Computed values

Q: What does PET-OMAD-S (machine-learned potential) give for ScH$_{2}$Cl in P6/mmm?
A: The softest optical mode frequency at q = 0 (negative if unstable) is 26.32 cm^-1.

Q: What does DFT (PBE) give for KInTe2 in I4/mcm?
A: The softest optical mode frequency at q = 0 (negative if unstable) is 47.73 cm^-1.

Q: What does PBE+D3 give for the Li-Cd compound Li$_{3}$Cd in Fm-3m?
A: The softest optical mode frequency at q = 0 (negative if unstable) is 182.9 cm^-1.

Q: What does PET-OMat-S (machine-learned potential) give for the titanium iridium nickel silicide Ti$_{2}$IrNiSi$_{4}$ in Pm?
A: The softest optical mode frequency at q = 0 (negative if unstable) is 83.05 cm^-1.

Q: What does PBE+D3(BJ) give for In$_{2}$TeSe in R3m (-1.5% equibiaxial strain in (0001))?
A: The softest optical mode frequency at q = 0 (negative if unstable) is 35.03 cm^-1.

Task: estimate the rigid-ion Morse (force field) result for cubic barium titanate ((001) biaxial strain, ε$_{∥}$ = -4.5%, ε$_{⊥}$ = 0).
Answer: softest optical mode frequency at q = 0 (negative if unstable) 218.0 cm^-1

Task: estimate the r2SCAN meta-GGA result for Li4OS in P-43m (remark: doubtful).
Answer: softest optical mode frequency at q = 0 (negative if unstable) -210.7 cm^-1

Task: estimate the DFT (PBEsol) result for 2H-copper scandium oxide.
Answer: softest optical mode frequency at q = 0 (negative if unstable) 51.95 cm^-1

Task: estimate the PET-MAD-S 1.6 (machine-learned potential) result for the hafnium zirconium nitride HfZrN$_{2}$ in P-6m2 (-1.2% equibiaxial strain in (0001)).
Answer: softest optical mode frequency at q = 0 (negative if unstable) 160.1 cm^-1

Task: estimate the Stillinger-Weber (force field) result for the cadmium mercury sulfide CdHg$_{4}$S$_{5}$ in P3m1.
Answer: softest optical mode frequency at q = 0 (negative if unstable) 17.89 cm^-1

Q: What does DFT (PBE) give for the magnesium zirconium nitride Mg$_{4}$ZrN$_{4}$ in P-43m ((001) biaxial strain, ε$_{∥}$ = +1.5%, ε$_{⊥}$ = 0)?
A: The softest optical mode frequency at q = 0 (negative if unstable) is 189.2 cm^-1 and the relative permittivity ε$_{r}$ (electronic contribution, averaged over directions) is 5.926.

Q: What does DFT-LDA give for the barium strontium tungsten oxide BaSrW$_{2}$O$_{8}$ in I-4?
A: The softest optical mode frequency at q = 0 (negative if unstable) is 57.68 cm^-1.

Task: estimate the DFT (PBE) result for the calcium copper hydride CaCuH$_{3}$ in Pm-3m.
Answer: softest optical mode frequency at q = 0 (negative if unstable) 152.3 cm^-1

Q: What does SevenNet-l3i5 (machine-learned potential) give for BaAl2HfO6 in R32 (on the lattice of BaAl2TiO6)?
A: The softest optical mode frequency at q = 0 (negative if unstable) is -244.8 cm^-1.

Q: What does PET-OMAD-S (machine-learned potential) give for the mercury zinc sulfide HgZnS$_{2}$ in R3m?
A: The softest optical mode frequency at q = 0 (negative if unstable) is 39.68 cm^-1.

Q: What does PET-OMat-S+D3(BJ) (machine-learned potential) give for a 2D sheet of tungsten diselenide (WSe$_{2}$)?
A: The softest optical mode frequency at q = 0 (negative if unstable) is 169.4 cm^-1.

Task: estimate the MACE-MPA-0 (machine-learned potential) result for CdHgPCl in Pmm2 (-1.2% equibiaxial strain in (010)).
Answer: softest optical mode frequency at q = 0 (negative if unstable) 46.68 cm^-1

Q: What does MACE-MPA-0 (machine-learned potential) give for NbFeCo3Cu3 in P-4m2?
A: The softest optical mode frequency at q = 0 (negative if unstable) is 114.8 cm^-1.

Task: estimate the SevenNet-l3i5 (machine-learned potential) result for Co$_{2}$Pt$_{2}$GeSi$_{3}$ in Pm.
Answer: softest optical mode frequency at q = 0 (negative if unstable) 42.21 cm^-1

Q: What does PBE+D3(BJ) give for MoAsBr in R3m?
A: The softest optical mode frequency at q = 0 (negative if unstable) is 144.5 cm^-1.

Task: estimate the DFT (PBEsol) result for PZT 50/50 (Pb$_{2}$ZrTiO$_{6}$) in Amm2.
Answer: softest optical mode frequency at q = 0 (negative if unstable) -57.52 cm^-1

Q: What does MACE-MPA-0+D3(BJ) (machine-learned potential) give for Ga$_{2}$PAs in P3m1 (+1.6% equibiaxial strain in (0001))?
A: The softest optical mode frequency at q = 0 (negative if unstable) is 79.73 cm^-1.

Q: What does DFT-LDA give for the Ca-Al compound Ca$_{3}$Al in Fm-3m?
A: The softest optical mode frequency at q = 0 (negative if unstable) is 125.3 cm^-1.

Q: What does DFT-LDA give for boron nitride (BN) in P-6m2 (+1% equibiaxial strain in (0001))?
A: The softest optical mode frequency at q = 0 (negative if unstable) is 44.35 cm^-1.